CdLaSi₂ [P3̄m1] was studied in DFT-PBEsol, where its bulk modulus B equals 74 GPa.
InHgAsSe [R3m] was studied in DFT-r2SCAN, where its cell parameter a equals 4.340 angstrom, its c lattice constant equals 21.39 angstrom, its ρ equals 6.703 g/cm3 and its nearest-neighbor distance averaged over all atoms equals 2.608 angstrom.
Within AM05, NbTaSr₂O₇ [Cm] (remark: doubtful: it includes the strain energy of another functional's geometry) is found to have a mixing energy relative to Sr₂Nb₂O₇ and Sr₂Ta₂O₇ in the C2/m structure of 0.044 meV per atom.
Ga₄BAs₅ [I4̄m2] (under uniaxial strain of -1% in the [100] direction) was studied in r2SCAN+D4, where its volume per atom equals 20.4 Å³/atom.